Within DFT-PBEsol, the (110) surface plane of CsCl-type HfCo (8.8 Å thick film) (remark: not the ground state) is found to have an E_surf of 1.85 J m-2.